Calculated properties

H$_2$CdSiO$_4$ [Pm] by MACE-MPA-0 (machine-learned potential) → bulk modulus 125 GPa
CsSb2Se6 [Fd-3m] by SevenNet-0 (machine-learned potential) → bulk modulus 37 GPa
Al$_3$As$_2$Sb [P3m1], lattice parameters set to Ga$_3$As$_2$Sb values by MACE-MPA-0 (machine-learned potential) → bulk modulus 59 GPa
ordered Ga$_{0.5}$Al$_{0.5}$Sb [Cm] by MACE-MPA-0 (machine-learned potential) → bulk modulus 51 GPa
TaSTe [F-43m] by PET-OMat-S (machine-learned potential) (remark: doubtful: the cell is unstable against strain in DFT) → bulk modulus 57 GPa
HfPtSe$_4$ [P2/m] by PBE+D3(BJ) → bulk modulus 39 GPa
Janus SnSSe [P3m1] by PBE+D3(BJ) → bulk modulus 35 GPa
Zr$_2$CSn MAX phase by DFT (r2SCAN) → bulk modulus 137 GPa